Simulation summary

W5Mo4S30 (#143) was studied in HSE06+D3, where its atomic volume equals 21.3 Å³ per atom.

PbGaF7 (#74) was studied in r2SCAN, where its compression modulus equals 28 GPa.

Within r2SCAN, Heusler Pd2MnGe is found to have a compression modulus of 148 GPa.

LiMgPdSn-type MnFeCoSi was studied in r2SCAN, where its shear modulus of elasticity equals 131 GPa and its modulus of elasticity equals 333 GPa.

CaSnAs2 (R-3m) was studied in r2SCAN+rVV10, where its atomic volume equals 24.2 Å³ per atom.

Within r2SCAN, Bi7O8(SO4)3 (#1) is found to have a formation energy per atom of -1.41 eV per atom.

Within r2SCAN, CaMgNiH4 (P213) is found to have an atomic volume of 10.7 Å³ per atom.

The (40-1) surface of As2Se2S (#12) was studied in r2SCAN+rVV10, where its surface energy per unit area equals 0.27 J m⁻².

Within r2SCAN, the (331) surface of LiPd2Si (Fm-3m) is found to have a work function Φ of 3.86 eV.

A neutral O vacancy in BiAlO4 (P-421m) was studied in r2SCAN, where its vacancy-induced change in total magnetic moment equals 0.00 μ_B.

Within r2SCAN, the (100) surface of CaRh2ZnP (#129) is found to have a surface energy per unit area of 1.26 J m⁻².

Within r2SCAN, PbLa2O4 (#227) is found to have an atomic volume of 19.7 Å³ per atom.

Within r2SCAN, Y3ThN3F2 (R3m) is found to have a shear modulus of elasticity of 80 GPa and a modulus of elasticity of 200 GPa.

Ba2Pd2Zn (#71) was studied in r2SCAN, where its net magnetization equals 0.00 μB/atom.

BaSr3Te2Se2 (#129) was studied in HSEsol, where its formation energy per atom equals -2.12 eV per atom.

V7Te (#200) was studied in r2SCAN, where its atomic volume equals 14.1 Å³ per atom.

Within r2SCAN, the (10-10) surface of Zr4C3As (#194) is found to have a surface energy per unit area of 1.90 J m⁻².

Within r2SCAN+rVV10, the (105) surface of Y2O2Te (#139) is found to have a surface energy per unit area of 1.01 J m⁻².

PbCu16Hg8Si7Te32 (#111) was studied in HSEsol, where its atomic volume equals 27.8 Å³ per atom.

Within r2SCAN+D4, Li14Pt5B10C10 (R-3m) is found to have an atomic volume of 9.1 Å³ per atom.

Within r2SCAN, Li3Zn4NbS8 (#81) is found to have a net magnetization of 0.00 μB/atom.

FrMgSb (#129) was studied in r2SCAN, where its compression modulus equals 18 GPa.

Within r2SCAN, the (001) surface of La2Pb5Sn3 (#123) is found to have a surface energy per unit area of 0.30 J m⁻².

La2YbAlBr3 (#123) was studied in r2SCAN+rVV10, where its shear modulus of elasticity equals 25 GPa and its modulus of elasticity equals 61 GPa.